Calculated properties

| Compound | Space group | System | Method | Quadrupolar coupling constant CQ for nitrogen-14 [MHz] | Site spin magnetisation (Voronoi-cell integration) [electrons] |
|---|---|---|---|---|---|
| wurtzite AlN | P63mc | S on N's site next to Zr on Al's site, charge +1, spin 1/2, about Cs symmetry, nucleus: N with 3 Al at 1.85 to 1.87 Å and 1 Zr at 2.13 Å, 2.13 Å from the atom with the most spin | r2SCAN on HSE06 geometries | -0.62 | 0.056 |